Simulation summary

[DFT (r2SCAN)] WMn2B2 (tungsten manganese boride) (Cmmm, #65): ρ = 10.70 g/cm³, decomposition energy ΔEd (compound minus competing phases) = 59 meV per atom, E_coh = 5.71 eV per atom, DOS at EF = 0.44 per eV per atom